At the r2SCAN+U level, SrMnO3 [No. 20] shows an electron effective mass of 3.30 electron masses.